RPBE predicts that grain boundary diffusion of O along the Σ7 (321)[$\bar{1}$11] symmetric tilt boundary in fcc Cu (remark: the same calculation in r2SCAN missed its lab check) has an E$_{m}$(O_i) along [$\bar{1}$11] of 0.49 eV and an E$_{m}$(O_i) along [1$\bar{4}$5] of 0.49 eV.